At the HSE06 on r²SCAN geometries level, an O atom (bonded to 2 Ga and 1 Zn; 2.87 Å from the defect) at an O vacancy (charge 0; the missing O was bonded to 1 In and 2 Ga; nearest metals Ga at 1.5 Å, In at 1.9 Å, Ga at 2.4 Å, Ga at 3.3 Å and Ga at 3.7 Å) in amorphous 2:3:1 indium-gallium-zinc oxide (remark: such values missed their lab check; a learned potential made the glass) shows a C_Q(¹⁷O) of 5.48 MHz.